Computed values

Within PBEsol, shandite Co3In2S2 is found to have an E_f of -0.41 eV/atom.

Within r2SCAN, ReAsBr [#187] (remark: doubtful: it includes the strain energy of another functional's geometry) is found to have an E_f of 0.40 eV/atom.